With DFT-LDA, we obtain for holmium-doped ZrO₂ in the polar Pca2_1 phase, Ho on 6.25% of cation sites with compensating V_O on 1.56% of O sites (no applied stress, Zr₃₀Ho₂O₆₃ quasirandom supercell (one configuration), homogeneous reversal via polar-spacer layer interchange) (remark: the same calculation in r2SCAN+rVV10 missed its lab check; real films switch at far lower fields) an intrinsic coercive field from the maximum slope of the switching path, forward of 8.9 MV/cm and an intrinsic coercive field from the maximum slope of the switching path, backward of 7.1 MV/cm.
Calculations on strontium-doped Hf₀.₂₅Zr₀.₇₅O₂ in the polar Pca2_1 phase, Sr on 3.12% of cation sites with compensating V_O on 1.56% of O sites (zero stress, single Zr₂₄Hf₇SrO₆₃ SQS, homogeneous polarization switching via the tetragonal phase) with DFT (PBEsol) (remark: the same calculation in r2SCAN+rVV10 missed its lab check; real films switch at far lower fields) yield an intrinsic coercive field from the maximum slope of the switching path, forward of 9.3 MV/cm and an intrinsic coercive field from the maximum slope of the switching path, backward of 6.1 MV/cm.
With r2SCAN+rVV10, we obtain for erbium-doped Hf₀.₅Zr₀.₅O₂ in the polar Pca2_1 phase, Er on 6.25% of cation sites with compensating V_O on 1.56% of O sites (0% biaxially strained (001) film, disorder represented by a single Hf₁₅Zr₁₅Er₂O₆₃ SQS, concerted polarization flip via Pbcm as the oxygens pass between cations from one side of their plane to the other) (remark: this method missed its lab check; real films switch at far lower fields) an intrinsic coercive field from the maximum slope of the switching path, forward of 17.5 MV/cm and an intrinsic coercive field from the maximum slope of the switching path, backward of 16.3 MV/cm.
With DFT-LDA, we obtain for wurtzite GaN with Zn on 12.5% of the cation sites and W on 4.17% of the cation sites (stress-free, one quasi-random Ga40Zn6W2N48 cell, uniform polarization reversal through the layered hexagonal structure) (remark: the same calculation in r2SCAN+rVV10 missed its lab check; real films switch at far lower fields) an intrinsic coercive field from the maximum slope of the switching path, forward of 30.5 MV/cm and an intrinsic coercive field from the maximum slope of the switching path, backward of 31.0 MV/cm.
Calculations on Mg and Ti co-doped wurtzite AlN (8.33% and 8.33% of cation sites, respectively) ((0001) thin film, in-plane biaxial strain +2%, one Al₄₀Mg₄Ti₄N₄₈ quasirandom supercell, homogeneous ferroelectric switching along the path through the planar h-BN-like configuration) with r2SCAN meta-GGA (remark: the same calculation in r2SCAN+rVV10 missed its lab check; real films switch at far lower fields) yield an intrinsic coercive field from the maximum slope of the switching path, forward of 21.3 MV/cm and an intrinsic coercive field from the maximum slope of the switching path, backward of 20.2 MV/cm.
Calculations on yttrium-doped wurtzite Al₀.₆₇Sc₀.₃₃N (16.7% of cation sites) ((0001) thin film, in-plane biaxial strain -3%, one Al₂₄Sc₁₆Y₈N₄₈ quasirandom supercell, homogeneous ferroelectric switching along the path through the planar h-BN-like configuration) with r2SCAN+rVV10 (remark: this method missed its lab check; real films switch at far lower fields) yield an intrinsic coercive field from the maximum slope of the switching path, forward of 46.2 MV/cm and an intrinsic coercive field from the maximum slope of the switching path, backward of 45.5 MV/cm.
Calculations on Ti-alloyed polar Pca2₁ Hf₀.₅Zr₀.₅O₂ with Ti on 12.5% of cation sites (0% biaxially strained (001) film, disorder represented by a single Hf₁₄Zr₁₄Ti₄O₆₄ SQS, concerted polarization flip via Pbcm as the oxygens pass between cations from one side of their plane to the other) with r2SCAN meta-GGA (remark: the same calculation in r2SCAN+rVV10 missed its lab check; real films switch at far lower fields) yield an intrinsic coercive field from the maximum slope of the switching path, forward of 14.3 MV/cm and an intrinsic coercive field from the maximum slope of the switching path, backward of 14.3 MV/cm.
With DFT (PBEsol), we obtain for magnesium-doped Hf₀.₅Zr₀.₅O₂ in the polar Pca2_1 phase, Mg on 3.12% of cation sites with compensating V_O on 1.56% of O sites (+1% biaxially strained (001) film, disorder represented by a single Zr₁₆Hf₁₅MgO₆₃ SQS, concerted polarization flip via Pbcm as the oxygens pass between cations from one side of their plane to the other) (remark: the same calculation in r2SCAN+rVV10 missed its lab check; real films switch at far lower fields) an intrinsic coercive field from the maximum slope of the switching path, forward of 15.8 MV/cm and an intrinsic coercive field from the maximum slope of the switching path, backward of 15.9 MV/cm.
With DFT (PBEsol), we obtain for polar orthorhombic (Pca21) HfO2 with Se on 3.12% of the anion sites (stress-free, Hf32O62Se2 cell, uniform polarization reversal with the polar and spacer layers swapping roles) (remark: the same calculation in r2SCAN+rVV10 missed its lab check; real films switch at far lower fields) an intrinsic coercive field from the maximum slope of the switching path, forward of 15.8 MV/cm and an intrinsic coercive field from the maximum slope of the switching path, backward of 12.3 MV/cm.
Calculations on Sn-alloyed polar Pca2₁ ZrO₂ with Sn on 6.25% of cation sites ((111) film, +2% biaxial strain, Zr₃₀Sn₂O₆₄ SQS cell, homogeneous polarization switching with polar and spacer layers interchanged) with r2SCAN meta-GGA (remark: the same calculation in r2SCAN+rVV10 missed its lab check; another path to the same state is lower; real films switch at far lower fields) yield an intrinsic coercive field from the maximum slope of the switching path, forward of 8.8 MV/cm and an intrinsic coercive field from the maximum slope of the switching path, backward of 8.7 MV/cm.
Calculations on polar orthorhombic (Pca21) ZrO2 with Sc on 6.25% of the cation sites and Mo on 3.12% of the cation sites (stress-free, one quasi-random Zr29Sc2MoO64 cell, uniform polarization reversal with oxygen crossing the cation planes, through Pbcm) with DFT-LDA (remark: the same calculation in r2SCAN+rVV10 missed its lab check; real films switch at far lower fields) yield an intrinsic coercive field from the maximum slope of the switching path, forward of 14.5 MV/cm and an intrinsic coercive field from the maximum slope of the switching path, backward of 14.5 MV/cm.
With DFT (PBEsol), we obtain for barium-doped Hf₀.₅Zr₀.₅O₂ in the polar Pca2_1 phase, Ba on 3.12% of cation sites with compensating V_O on 1.56% of O sites ((111) film, +3% biaxial strain, Zr₁₆Hf₁₅BaO₆₃ SQS cell, homogeneous polarization switching with polar and spacer layers interchanged) (remark: the same calculation in r2SCAN+rVV10 missed its lab check; real films switch at far lower fields) an intrinsic coercive field from the maximum slope of the switching path, forward of 10.1 MV/cm and an intrinsic coercive field from the maximum slope of the switching path, backward of 9.8 MV/cm.
Calculations on strontium-doped Hf₀.₅Zr₀.₅O₂ in the polar Pca2_1 phase, Sr on 3.12% of cation sites with compensating V_O on 1.56% of O sites (+1% biaxially strained (111) film, disorder represented by a single Zr₁₆Hf₁₅SrO₆₃ SQS, concerted polarization flip via Pbcm as the oxygens pass between cations from one side of their plane to the other) with r2SCAN meta-GGA (remark: the same calculation in r2SCAN+rVV10 missed its lab check; real films switch at far lower fields) yield an intrinsic coercive field from the maximum slope of the switching path, forward of 18.3 MV/cm and an intrinsic coercive field from the maximum slope of the switching path, backward of 17.1 MV/cm.
With r2SCAN+rVV10, we obtain for polar orthorhombic (Pca21) Hf0.5Zr0.5O2 with Ba on 6.25% of the cation sites and W on 6.25% of the cation sites (stress-free, one quasi-random Hf14Zr14Ba2W2O64 cell, uniform polarization reversal with the polar and spacer layers swapping roles) (remark: this method missed its lab check; real films switch at far lower fields) an intrinsic coercive field from the maximum slope of the switching path, forward of 5.9 MV/cm and an intrinsic coercive field from the maximum slope of the switching path, backward of 8.5 MV/cm.
Calculations on wurtzite AlN with Nd on 4.17% of the cation sites (stress-free, one quasi-random Al46Nd2N48 cell, uniform polarization reversal through the layered hexagonal structure) with r2SCAN meta-GGA (remark: the same calculation in r2SCAN+rVV10 missed its lab check; real films switch at far lower fields) yield an intrinsic coercive field from the maximum slope of the switching path, forward of 32.7 MV/cm and an intrinsic coercive field from the maximum slope of the switching path, backward of 32.7 MV/cm.
With r2SCAN meta-GGA, we obtain for polar orthorhombic (Pca21) HfO2 with C on 1.56% of the anion sites and compensating vacancies on 1.56% of the O sites (stress-free, Hf32CO62 cell, uniform polarization reversal with the polar and spacer layers swapping roles) (remark: the same calculation in r2SCAN+rVV10 missed its lab check; another path to the same state is lower; real films switch at far lower fields) an intrinsic coercive field from the maximum slope of the switching path, forward of 12.3 MV/cm and an intrinsic coercive field from the maximum slope of the switching path, backward of 12.0 MV/cm.
With DFT (PBEsol), we obtain for wurtzite GaN with Sr on 12.5% of the cation sites and Ge on 12.5% of the cation sites (stress-free, one quasi-random Ga36Sr6Ge6N48 cell, uniform polarization reversal through the layered hexagonal structure) (remark: the same calculation in r2SCAN+rVV10 missed its lab check; real films switch at far lower fields) an intrinsic coercive field from the maximum slope of the switching path, forward of 41.7 MV/cm and an intrinsic coercive field from the maximum slope of the switching path, backward of 42.1 MV/cm.
Calculations on Mg- and Nb-codoped o-Hf₀.₅Zr₀.₅O₂ (Pca2₁), Mg at 6.25% and Nb at 12.5% of the cation sublattice (no applied stress, Hf₁₃Zr₁₃Nb₄Mg₂O₆₄ quasirandom supercell (one configuration), homogeneous reversal via polar-spacer layer interchange) with r2SCAN meta-GGA (remark: the same calculation in r2SCAN+rVV10 missed its lab check; real films switch at far lower fields) yield an intrinsic coercive field from the maximum slope of the switching path, forward of 7.1 MV/cm and an intrinsic coercive field from the maximum slope of the switching path, backward of 7.7 MV/cm.
Calculations on cation-deficient wurtzite ZnO with 4.17% of cation sites vacant to compensate Y on 8.33% of cation sites (fully relaxed, one Zn₄₂Y₄O₄₈ SQS, uniform switching through the layered hexagonal (P6_3/mmc) structure) with r2SCAN meta-GGA (remark: the same calculation in r2SCAN+rVV10 missed its lab check; real films switch at far lower fields) yield an intrinsic coercive field from the maximum slope of the switching path, forward of 16.3 MV/cm and an intrinsic coercive field from the maximum slope of the switching path, backward of 17.6 MV/cm.
With r2SCAN meta-GGA, we obtain for polar orthorhombic (Pca21) Hf0.5Zr0.5O2 with S on 1.56% of the anion sites (stress-free, one quasi-random Hf16Zr16O63S cell, uniform polarization reversal through the tetragonal structure) (remark: the same calculation in r2SCAN+rVV10 missed its lab check; real films switch at far lower fields) an intrinsic coercive field from the maximum slope of the switching path, forward of 11.7 MV/cm and an intrinsic coercive field from the maximum slope of the switching path, backward of 12.3 MV/cm.
Calculations on La- and Nb-codoped o-HfO₂ (Pca2₁), La at 6.25% and Nb at 6.25% of the cation sublattice (-2% biaxially strained (001) film, disorder represented by a single Hf₂₈La₂Nb₂O₆₄ SQS, concerted polarization flip via Pbcm as the oxygens pass between cations from one side of their plane to the other) with r2SCAN meta-GGA (remark: the same calculation in r2SCAN+rVV10 missed its lab check; real films switch at far lower fields) yield an intrinsic coercive field from the maximum slope of the switching path, forward of 17.7 MV/cm and an intrinsic coercive field from the maximum slope of the switching path, backward of 15.8 MV/cm.
Calculations on wz-Al₀.₇₅Sc₀.₂₅N with O impurities on 6.25% of anion lattice sites, compensated by vacancies on 2.08% of cation lattice sites ((0001) thin film, in-plane biaxial strain -2%, one Al₃₅Sc₁₂N₄₅O₃ quasirandom supercell, homogeneous ferroelectric switching along the path through the planar h-BN-like configuration) with r2SCAN+rVV10 (remark: this method missed its lab check; real films switch at far lower fields) yield an intrinsic coercive field from the maximum slope of the switching path, forward of 35.8 MV/cm and an intrinsic coercive field from the maximum slope of the switching path, backward of 35.3 MV/cm.
Calculations on Ba- and Ta-codoped o-ZrO₂ (Pca2₁), Ba at 6.25% and Ta at 12.5% of the cation sublattice (no applied stress, Zr₂₆Ta₄Ba₂O₆₄ quasirandom supercell (one configuration), homogeneous reversal via polar-spacer layer interchange) with r2SCAN+rVV10 (remark: this method missed its lab check; real films switch at far lower fields) yield an intrinsic coercive field from the maximum slope of the switching path, forward of 10.5 MV/cm and an intrinsic coercive field from the maximum slope of the switching path, backward of 9.5 MV/cm.
Calculations on Ce-alloyed polar Pca2₁ ZrO₂ with Ce on 6.25% of cation sites (+1% biaxially strained (111) film, disorder represented by a single Zr₃₀Ce₂O₆₄ SQS, concerted polarization flip via Pbcm as the oxygens pass between cations from one side of their plane to the other) with DFT-LDA (remark: the same calculation in r2SCAN+rVV10 missed its lab check; real films switch at far lower fields) yield an intrinsic coercive field from the maximum slope of the switching path, forward of 15.0 MV/cm and an intrinsic coercive field from the maximum slope of the switching path, backward of 15.8 MV/cm.